Simulation summary

Within HSE06, substitutional P on the Si sublattice with added H, close to the interface of SiO₂ on Si(001) (model 3) (located in Si, interface 1 at a distance of 7.7 Å) (remark: one site in one model) is found to have a total spin magnetisation in charge state +1 of 1 μ_B and a highest Hirshfeld atomic spin density, on P, q = +1 of 0.27 μ_B. a complex of one sulfur vacancy and 2 hydrogen atoms near the interface of amorphous Al₂O₃ on single-layer MoS₂ (1.5 Å inside the MoS₂ monolayer, measured from interface 1) was studied in HSE06+D3(BJ) (remark: one site in one model), where its total spin magnetisation in charge state +2 equals 0.00 μ_B. Within HSE06, the F-decorated V_O near the interface between SiO₂ and the polar GaN surfaces (1.4 Å deep in a-SiO₂ on N-face GaN (0001̄), interface 2) (remark: one site in one model) is found to have a total spin magnetisation in charge state +1 of 0.00 μ_B, a shortest bond length of the F atom, to Si, charge state +1 of 1.610 angstrom and an intrinsic atomic orbital charge, F atom, q = +1 of -0.51 e. an ordinary As-As bond with an additional nitrogen atom close to the interface between an Al₂O₃ overlayer and As-terminated In₀.₅Ga₀.₅As(001) (distance from interface 1 1.2 Å, within In₀.₅Ga₀.₅As, upper (001) face ending in As and adjoining Al₂O₃) was studied in HSE06 (remark: one site in one model), where its total spin magnetisation in charge state 0 equals 1 μ_B, its shortest bond length of the N atom, to As, charge state 0 equals 1.812 angstrom, its intrinsic atomic orbital charge, N atom, q = 0 equals -0.95 e and its highest Hirshfeld atomic spin density, on As, q = 0 equals 0.67 μ_B. Within HSE06, the Ni adatom on freestanding 1L β-arsenene (remark: such sites, shapes and spins missed their lab check) is found to have a total spin moment, charge state +1 of 1 μ_B, a nearest-neighbor distance of the Ni atom (to As) in the +1 charge state of 2.41 angstrom, a vertical distance of Ni above the outermost atomic plane, charge +1 of 1.18 angstrom, an atomic charge of Ni by Bader partitioning, total charge +1 of 0.36 e, a total spin moment, charge state 0 of 0.0 μ_B and a nearest-neighbor distance of the Ni atom (to As) in the 0 charge state of 2.33 angstrom. Within HSE06, near-interface H interstitial in the o-Hf₀.₅Zr₀.₅O₂(100)/a-SiO₂ stack (distance to interface 1 = 1.8 Å, in a-SiO₂, CN(O) = 1 at q = +1, CN(Si) = 1 at q = -1) (remark: one site in one model; the H stays a proton, with its electrons on the stack's own atoms) is found to have a total spin magnetisation in charge state 0 of 1 μ_B, a shortest bond length of the H atom, to O, charge state 0 of 0.971 angstrom, an intrinsic atomic orbital charge, H atom, q = 0 of 0.41 e and a highest Hirshfeld atomic spin density, on Hf, q = 0 of 0.42 μ_B. a near-interface Ga dangling bond (3 × N back bonds) with NH₂ added, SiO₂ on polar Al₀.₂₅Ga₀.₇₅N faces (Al₀.₂₅Ga₀.₇₅N side of interface 1 with SiO₂ (Al₀.₂₅Ga₀.₇₅N(0001), metal polarity), distance 0.6 Å) was studied in HSE06 (remark: one site in one model; the passivant also bonds to other atoms; its depth differs with its charge), where its total spin magnetisation in charge state +2 equals 0.00 μ_B. Within HSE06, substitutional C at the Si site near the interface between SiO₂ and the polar faces of 4H-SiC (1.3 Å deep in a-SiO₂ on Si-face 4H-SiC (0001), interface 1, 4 O neighbours) (remark: one site in one model) is found to have a total spin magnetisation in charge state 0 of 0.00 μ_B, a shortest bond length of the C atom, to O, charge state 0 of 1.351 angstrom and an intrinsic atomic orbital charge, C atom, q = 0 of 0.78 e. Within HSE06, the N_2O≡Si• dangling bond with added Br, near the Si₄O₅N₂/Si(001) interface (d_int = 4.1 Å (in a-Si₄O₅N₂, from interface #1)) (remark: one site in one model) is found to have a total spin magnetisation in charge state 0 of 0.00 μ_B, a shortest bond length of the Br atom, to Si, charge state 0 of 2.263 angstrom and an intrinsic atomic orbital charge, Br atom, q = 0 of -0.23 e. near-interface V_O in a Hf₀.₅Zr₀.₅O₂/SiO₂/Si(001) heterostructure (2.7 Å into the amorphous Hf0.5Zr0.5O2 from interface 2, the first interface of SiO2 with Hf0.5Zr0.5O2, at a site bonded to 1 Hf + 2 Zr) was studied in HSE06 (remark: one site in one model), where its total spin magnetisation in charge state +1 equals 1 μ_B, its min. Zr-Hf distance across vacancy (charge state +1) equals 3.39 angstrom and its highest Hirshfeld atomic spin density, on Zr, q = +1 equals 0.28 μ_B. fluorine interstitial near the heterointerface of an amorphous SiO₂ film on amorphous InGaZnO₄ (1.7 Å from interface 2 on the a-InGaZnO₄ side, q = +1: 1 Ga + 1 Zn neighbours, q = -1: 1 In + 1 Zn neighbours) was studied in HSE06 (remark: one site in one model; the defect moves or rebonds away from this site), where its total spin magnetisation in charge state +1 equals 0.00 μ_B, its shortest bond length of the F atom, to Ga, charge state +1 equals 1.886 angstrom and its intrinsic atomic orbital charge, F atom, q = +1 equals -0.62 e. a Ge vacancy near the interface of SiO2 on relaxed Si0.25Ge0.75(001) (3.3 Å into the Si0.25Ge0.75 from interface 2, at a site bonded to 3 Ge + 1 Si) was studied in HSE06 (remark: one site in one model), where its total spin magnetisation in charge state -1 equals 1 μ_B, its nearest Ge–Ge spacing across the vacancy for q = -1 equals 2.77 angstrom and its highest Hirshfeld atomic spin density, on Si, q = -1 equals 0.45 μ_B. Within HSE06, a silicon monovacancy near the interface of HfO₂ with the (001) face of silicon (4.6 Å into the Si from interface 2, the lower (001) face of Si against HfO2, at a site bonded to 4 Si) (remark: one site in one model) is found to have a total spin magnetisation in charge state +2 of 0.00 μ_B and a nearest Si–Si spacing across the vacancy for q = +2 of 2.80 angstrom. Ga vacancy point defect near the junction of GaN(0001) and Al₀.₅Ga₀.₅N lattice-coherent with it in the plane (in Al₀.₅Ga₀.₅N, 1.0 Å from interface 2 (GaN (0001̄), N face, against Al₀.₅Ga₀.₅N), 4 N neighbours) was studied in HSE06 (remark: one site in one model), where its total spin magnetisation in charge state -3 equals 0.00 μ_B and its nearest N–N spacing across the vacancy for q = -3 equals 3.53 angstrom. Within HSE06, N interstitial near the SiO₂/Si₃N₄ interface (a-Si₃N₄, 3.1 Å from interface 1, bonding 1 N + 2 Si (charge +1) / 3 Si (charge -3)) (remark: one site in one model) is found to have a total spin magnetisation in charge state +1 of 0.00 μ_B, a shortest bond distance from the N atom, to a neighboring N, charge state +1 of 1.238 angstrom and an intrinsic atomic orbital charge, N atom, q = +1 of -0.33 e. H interstitial close to the Si(001)/Si₃N₄ interface (distance to interface 1 = 0.4 Å, in a-Si₃N₄, CN(N) = 1 at q = +1, CN(Si) = 1 at q = -1) was studied in HSE06 (remark: one site in one model), where its total spin magnetisation in charge state -1 equals 0.00 μ_B, its shortest bond length of the H atom, to Si, charge state -1 equals 1.517 angstrom and its intrinsic atomic orbital charge, H atom, q = -1 equals -0.22 e. Within HSE06, Co on Mo's site beside an adatom of H in free-standing monolayer 2H-MoS2 (remark: such sites, shapes and spins missed their lab check) is found to have a total spin moment, charge state +2 of 0.0 μ_B, a nearest-neighbor distance of the Co atom (to S) in the +2 charge state of 2.19 angstrom, an atomic charge of Co by Bader partitioning, total charge +2 of 0.54 e, a nearest-neighbor distance of the H atom (to S) in the +2 charge state of 1.35 angstrom, a vertical distance of H above the outermost atomic plane, charge +2 of 1.18 angstrom and an atomic charge of H by Bader partitioning, total charge +2 of 0.05 e. Si_Hf defect near the interface between amorphous HfO₂ and the amorphous SiO₂ beneath it (7-coordinated site (all O) in amorphous HfO₂, 0.3 Å away from interface 2) was studied in HSE06 (remark: one site in one model), where its total spin magnetisation in charge state 0 equals 0.00 μ_B, its shortest bond length of the Si atom, to O, charge state 0 equals 1.586 angstrom and its intrinsic atomic orbital charge, Si atom, q = 0 equals 1.76 e. O interstitial in the interfacial region of amorphous Al₂O₃ on the (2̄01) surface of β-Ga₂O₃ (0.7 Å into the β-Ga2O3 from interface 1, bonded to 3 Ga at charge +1, bonded to 3 Ga at charge -2) was studied in HSE06 (remark: one site in one model; its depth differs with its charge), where its total spin magnetisation in charge state -2 equals 0.00 μ_B, its shortest bond length of the O atom, to Ga, charge state -2 equals 1.924 angstrom and its intrinsic atomic orbital charge, O atom, q = -2 equals -0.81 e. tin substituting for gallium together with added hydrogen near the amorphous HfO₂/amorphous InGaZnO₄ interface (d_int = 1.2 Å (in a-InGaZnO₄, from interface #1)) was studied in HSE06 (remark: one site in one model), where its total spin magnetisation in charge state +2 equals 0.00 μ_B. a Si dangling bond (backed by two Si and one O) with Sb in place of the Si near the interface of HfO2/SiO2 on Si(001) (0.5 Å into the silicon from its lower (001) interface with SiO₂ (interface 4)) was studied in HSE06 (remark: one site in one model), where its total spin magnetisation in charge state 0 equals 0.00 μ_B, its shortest bond length of the Sb atom, to O, charge state 0 equals 1.962 angstrom and its intrinsic atomic orbital charge, Sb atom, q = 0 equals 0.61 e. a dangling-bond center P2O≡In• near the interface between HfO₂ and an In-terminated InP(001) substrate (InP side of interface 2 with HfO₂ (lower InP(001) face, cation-terminated), distance 1.0 Å) was studied in HSE06 (remark: one site in one model; the carrier is trapped on other atoms nearby; a charge may be bound only by the small cell), where its total spin magnetisation in charge state 0 equals 1 μ_B, its shortest bond length of the In atom, to O, charge state 0 equals 2.112 angstrom, its intrinsic atomic orbital charge, In atom, q = 0 equals 0.75 e and its highest Hirshfeld atomic spin density, on In, q = 0 equals 0.23 μ_B. Within HSE06, Ga adsorbed on free-standing single-layer 2H-MoTe₂ (remark: the spin is unsure; may be a broken-symmetry spin state; such sites, shapes and spins missed their lab check) is found to have a total spin moment, charge state -1 of 0.0 μ_B. carbon substituting for oxygen together with added hydrogen near the amorphous Al₂O₃/amorphous InGaZnO₄ interface (d_int = 1.2 Å (in a-InGaZnO₄, from interface #1)) was studied in HSE06 (remark: one site in one model; the passivant doesn't stay bonded at the defect; its depth differs with its charge), where its total spin magnetisation in charge state +5 equals 0.00 μ_B. one chlorine atom on free-standing monolayer hexagonal BN with a six-atom pore (one missing hexagon) (in the landing configuration) was studied in RPBE-D3(0) on r2SCAN+rVV10 geometries, where its net spin magnetisation equals 1 μ_B. oxygen vacancy (V_O) close to the interface between amorphous ZrO₂ and amorphous Al₂O₃ (3-coordinated site (all Zr) in amorphous ZrO₂, 0.6 Å away from interface 1) was studied in HSE06 (remark: one site in one model), where its total spin magnetisation in charge state 0 equals 0.00 μ_B and its nearest Zr–Zr spacing across the vacancy for q = 0 equals 3.23 angstrom. Within HSE06, As on Ga's site near the interface of Al2O3 on As-terminated GaAs(001) (8.1 Å into the GaAs from interface 2, the lower As-terminated (001) face of GaAs against Al2O3, at a site bonded to 4 As) (remark: one site in one model) is found to have a total spin magnetisation in charge state +1 of 1 μ_B, a shortest bond distance from the As atom, to a neighboring As, charge state +1 of 2.510 angstrom, an intrinsic atomic orbital charge, As atom, q = +1 of 0.22 e and a highest Hirshfeld atomic spin density, on As, q = +1 of 0.20 μ_B. Within HSE06, H at an O vacancy near the interface of SiO₂ with Si-strained Si₀.₇₅Ge₀.₂₅(110) (d_int = 0.3 Å (in a-SiO₂, from interface #1)) (remark: one site in one model) is found to have a total spin magnetisation in charge state 0 of 1 μ_B, a shortest bond length of the H atom, to Si, charge state 0 of 1.481 angstrom, an intrinsic atomic orbital charge, H atom, q = 0 of -0.21 e and a highest Hirshfeld atomic spin density, on Si, q = 0 of 0.51 μ_B. N on O's site with added H near the interface of amorphous HfO2 on amorphous InGaZn4O7 (6.7 Å into the amorphous InGaZn4O7 from interface 1) was studied in HSE06 (remark: one site in one model; the passivant doesn't stay bonded at the defect; its depth differs with its charge), where its total spin magnetisation in charge state +6 equals 0.00 μ_B. Within HSE06, an N vacancy with added H near the interface of Si3N4 on the polar faces of GaN (5.1 Å into the amorphous Si3N4 from interface 1, the Ga face, (0001), of GaN against Si3N4) (remark: one site in one model; the passivant doesn't stay bonded at the defect; its rebonding leaves an atom further out short of a bond; its depth differs with its charge) is found to have a total spin magnetisation in charge state +1 of 1 μ_B, a shortest bond length of the H atom, to N, charge state +1 of 1.019 angstrom, an intrinsic atomic orbital charge, H atom, q = +1 of 0.31 e and a highest Hirshfeld atomic spin density, on Si, q = +1 of 0.53 μ_B. Within HSE06, Zn on Hf's site near the interface of amorphous HfO2 on amorphous In3GaZn2O8 (5.4 Å into the amorphous HfO2 from interface 1, at a site bonded to 6 O) (remark: one site in one model) is found to have a total spin magnetisation in charge state -1 of 1 μ_B, a shortest bond length of the Zn atom, to O, charge state -1 of 2.003 angstrom, an intrinsic atomic orbital charge, Zn atom, q = -1 of 1.51 e and a highest Hirshfeld atomic spin density, on O, q = -1 of 0.56 μ_B. Within HSE06, V_Ge near the SiO₂/Si₀.₅Ge₀.₅(001) interface with Si₀.₅Ge₀.₅ coherently strained to Si (6.4 angstroms inside the Si₀.₅Ge₀.₅ from interface 1, at a site with 2 Ge and 2 Si bonds) (remark: one site in one model) is found to have a total spin magnetisation in charge state +1 of 1 μ_B, a min. Si-Ge distance across vacancy (charge state +1) of 2.91 angstrom and a highest Hirshfeld atomic spin density, on Ge, q = +1 of 0.37 μ_B.